Formula & Case & Theory & Remark & Result \\
\hline
diamond cubic Si & pair made of a gallium substitutional and interstitial chromium, defect charge +1, total spin 2, approximate point group Cs & PBEsol on HSE06 geometries & - & total chromium spin population 3.03 electrons; total gallium spin population 0.02 electrons; total silicon spin population 0.95 electrons \\
antiferrodistortive SrTiO$_{3}$ & chromium-on-titanium substitution, spin-1/2 center with charge +1 and roughly C1 symmetry & r2SCAN on HSE06 geometries & some of the distortion may be the host's own & total chromium spin population 1.01 electrons; total oxygen spin population -0.03 electrons; total strontium spin population 0.00 electrons; total titanium spin population 0.02 electrons \\